First-principles data

orthorhombic O$_8$SiSnZr$_2$ [Cmm2, orthorhombic] / DFT-PBEsol / electron effective mass: 1.31 electron masses
Mn3Sn [P63/mmc], -0.8% biaxial strain in the (0001) plane / DFT-PBEsol (remark: doubtful) / density of states within about 0.2 eV of the Fermi level: 0.954 states/eV per atom / spin polarisation near the Fermi level: 23.00 %
cubic CGe$_3$Sn$_4$ [P-43m, cubic] / PET-MAD-S 1.6 (machine-learned potential) / shear modulus (Hill average): 30.79 GPa / Young's modulus (Hill average): 79.68 GPa / elastic constant C11: 94.83 GPa / elastic constant C12: 49.39 GPa / elastic constant C44: 37.73 GPa
cubic Ge$_2$In$_6$O$_9$Pt [Fm-3m, cubic], (001) in-plane biaxial strain of +1.5%, no out-of-plane cell relaxation / HSE06@PBE / calculated smallest direct gap: 2.149 eV
tetragonal BKLi$_2$N$_2$ [I4/mmm, tetragonal] / DFT-PBEsol (remark: doubtful: it includes the strain energy of another functional's geometry) / formation energy: -0.78 eV per atom
rhombohedral potassium niobate [R3m, rhombohedral], +2% [0001] uniaxial strain / HSE06@PBE / calculated smallest direct gap: 5.311 eV
Sc3InYN5 [I4mm] / mBJ / electron effective mass: 0.38 electron masses
rhombohedral BaFe$_2$HfO$_6$ [R3, rhombohedral], -2% (10-10) biaxial strain / DFT-PBE / lattice constant c: 14.27 Å / density: 7.028 g/cm³ / mean distance to the nearest neighbour: 2.025 Å / shortest distance from O to its first shell of neighbours: 1.917 Å / longest distance from O to its first shell of neighbours: 2.305 Å / strain normal to the (10-10) plane: 1.484 %
O3-NaCoO2 [R-3m] / DFT (r2SCAN) / formation energy: -1.63 eV per atom
orthorhombic AlLaLu$_2$O$_6$ [Pmn2$_1$, orthorhombic] / DFT (r2SCAN) / electron effective mass: 0.46 electron masses
monoclinic N$_8$TeWZn$_6$ [Pm, monoclinic] / HSE06@PBE / calculated band gap: 2.52 eV
rhombohedral ordered In$_{0.25}$Ga$_{0.75}$As [R3m, rhombohedral] / MACE-MPA-0 (machine-learned potential) / volume: 25.2 Å³ per atom